First-principles data

(001)-oriented Al3 Nb1 surface [I4/mmm], D022 structure, 17.1 Å slab, relaxed in the 1×1 cell, cut between atomic planes 2.14 Å apart, with Al outermost on one side and Nb and Al on the other, on the side cut with Nb and Al outermost, for the Nb atom 0.28 Å below the outermost atom by r2SCAN (remark: may depend on the slab's thickness) -> outward displacement from the ideal bulk position -0.07 Å, in-plane displacement from the bulk position 0.00 Å, Bader charge -0.41 e, shortest niobium-aluminum distance 2.724 Å
the gas-phase dissociation Pt(OH)2⁺ → Pt(OH) + OH⁺ by ωB97M-V//ωB97X-D3(BJ) (remark: not checked against measurements; a ground state's spin is unsure) -> dissociation energy at 0 K 6.82 eV